First-principles data

Task: estimate the PBEsol result for randomly distributed Al vacancies in AlTi (P4/mmm, #123) (2.9 defects per 100 lattice sites, i.e. 6% of the Al sublattice).
Answer: smallest nearest-neighbour separation between aluminum atoms 2.76 Å, shortest Al–Ti distance 2.77 Å and smallest nearest-neighbour separation between titanium atoms 2.77 Å

Q: What does PBEsol give for chemical (antisite) disorder in AlLi (Fd-3m, #227) (long-range order parameter S = 0.00, with 1 fully ordered and 0 fully disordered) (remark: a cell changed shape, which a film might not allow)?
A: The smallest nearest-neighbour separation between aluminum atoms is 2.64 Å, the shortest Al–Li distance is 2.60 Å and the smallest nearest-neighbour separation between lithium atoms is 2.65 Å.

Q: What does PBEsol give for chemical (antisite) disorder in AlRu (Pm-3m, #221) (long-range order parameter S = 0.91, with 1 fully ordered and 0 fully disordered)?
A: The smallest nearest-neighbour separation between aluminum atoms is 2.60 Å, the shortest Al–Ru distance is 2.45 Å and the smallest nearest-neighbour separation between ruthenium atoms is 2.51 Å.

Task: estimate the PBEsol result for Rh randomly substituted for Al in AlRh (Pm-3m, #221) (6.1 defects per 100 lattice sites, i.e. 12% of the Al sublattice).
Answer: smallest nearest-neighbour separation between aluminum atoms 2.84 Å, shortest Al–Rh distance 2.44 Å and smallest nearest-neighbour separation between rhodium atoms 2.56 Å

Q: What does PBEsol give for Al randomly substituted for Mo in AlMo$_{3}$ (Pm-3n, #223) (6.2 defects per 100 lattice sites, i.e. 8% of the Mo sublattice)?
A: The smallest nearest-neighbour separation between aluminum atoms is 2.49 Å, the shortest Al–Mo distance is 2.46 Å and the smallest nearest-neighbour separation between molybdenum atoms is 2.31 Å.

Q: What does PBEsol give for randomly distributed Al vacancies in AlIr (Pm-3m, #221) (2.8 defects per 100 lattice sites, i.e. 6% of the Al sublattice)?
A: The smallest nearest-neighbour separation between aluminum atoms is 2.89 Å, the shortest Al–Ir distance is 2.50 Å and the smallest nearest-neighbour separation between iridium atoms is 2.89 Å.